Mg4AsBr5 [P-62m] was studied in PBEsol, where its static dielectric constant κ equals 11.1. Within LDA, ZnCd4S4Se [Cm] (remark: doubtful: it includes the strain energy of another functional's geometry) is found to have an alloy formation enthalpy from the Imm2 parent compounds Cd5S4Se and Zn5S4Se of 9.658 meV atom⁻¹. Within PBEsol, a Sb substitutional on Si (site 1 of 2) in Ge1 N4 Si2 [#11] (25% Sb substitution) (remark: doubtful) is found to have a c lattice constant of 7.856 Å and a relative change in volume per atom of 5.671 %. A Na substitutional on Mg (site 2 of 2) in ordered Mg0.75Cd0.25F2 [#63] (1 in every 6 substituted) was studied in PBE+D3(BJ) (remark: doubtful), where its total spin moment per cell equals 0.000 μB and its largest on-site spin moment equals 0.000 μB. A neutral Sn interstitial in AgSn2 [Fm-3m] (24-atom cell) was studied in PBE, where its electronic density of states near the Fermi level (within about 0.4 eV) equals 0.434 states/eV per atom. Within GFN1-xTB (tight binding), Al2 As2 Ga1 P1 [#1] is found to have a compression modulus of 66 GPa. Within rSCAN, ordered Cs0.5Rb0.5CuO2 (010) [#38] (d_slab = 5.1 Å) is found to have an ionization energy of 3.22 eV. Within PBE, ordered Al0.25In0.75N [#156] (remark: doubtful: the cell and its end members may not have kept one structure) is found to have an alloy formation enthalpy from the P63mc parent compounds AlN and InN of 88.44 meV atom⁻¹. Within SevenNet-l3i5 (machine-learned potential), a Sn substitutional on Ga in ordered In0.5Ga0.5P [#31] (1-in-8 doping, with -2.25% equibiaxial strain parallel to (001)) is found to have a ΔE_sub of 0.85 eV. F6 Rb2 Sr1 Zn1 [#123] was studied in mBJ, where its calculated band gap equals 7.35 eV. Within PBEsol, Ru5Rh [C2/m] is found to have an electronic density of states near the Fermi level (within about 0.2 eV) of 1.029 states/eV per atom. ordered W0.5Mo0.5 (001) [#74] (d_slab = 8.9 Å) was studied in r2SCAN, where its E_vac − E_F equals 4.76 eV. Within PBE, a Br substitutional on S (site 1 of 4) in ordered W0.25Mo0.75S2 [#187] (12.5% Br substitution) is found to have a calculated highest occupied to lowest unoccupied eigenvalue gap of 0.000 eV. Hf1 O4 Sn1 [#11] was studied in SevenNet-0+D3(BJ) (machine-learned potential), where its E_f equals -2.64 eV per atom. As measured, Te (P3121) has a band gap of 0.33 eV (298 K). Within PBE+D3(BJ), trigonal tellurium (remark: doubtful: the gap is so narrow that the bands may be crossed or inverted) is found to have a calculated band gap of 0.04 eV. ordered LiTa0.5Nb0.5N2 (010) [#12] (d_slab = 6.1 Å) was studied in LDA, where its CBM depth below vacuum equals 3.25 eV. Within r2SCAN+rVV10, a two-dimensional crystal of Cl1 Ge1 P1 Sn1 [#31] (thickness of 2 layers) is found to have an ionization energy of 5.75 eV. Within MACE-MPA-0 (machine-learned potential), ordered EuSe0.75S0.25 [#221] is found to have a compression modulus of 46 GPa. Within PBEsol, a film with its surfaces parallel to the (100) planes of O4 Ta1 W1 (~10 Å slab cut parallel to {110} of the tetragonal parent structure, with Se occupying the outermost O sites) is found to have a mean nearest-neighbour distance of 2.062 Å, a thickness d from the bottommost to the topmost atom of 11.57 Å and a nearest-neighbour separation between a substitutional atom and the host film of 2.605 Å. Within SevenNet-l3i5 (machine-learned potential), a N substitutional on O (site 1 of 2) in O1 Ti3 [#163] (1 in every 12 substituted) is found to have a ΔE_sub of 2.20 eV. Within PBE, Hf1 O8 Si1 Ti1 Zr1 [#119] is found to have a V/N of 11.8 Å³/atom. Within MACE-MPA-0 (machine-learned potential), the (010) surface of NbPt2 [Immm] (9.9 Å film) is found to have a surface energy γ of 2.65 J m⁻². B20 nickel monosilicide (001) (d_slab = 8.9 Å) was studied in PBE (remark: doubtful: it includes the strain energy of another functional's geometry), where its surface energy γ equals 0.72 J m⁻². Within PBE, CsRbPdHgI6 [I-4m2] is found to have a V/N of 44.2 Å³/atom.